Simulation summary

Within r2SCAN meta-GGA, germanium on the titanium site in anatase TiO₂ (remark: this charge state isn't settled) is found to have a minimum Ge–O interatomic distance in charge state +2 of 1.80 angstrom and an off-center distance of the Ge dopant, charge state +2 of 0.23 angstrom.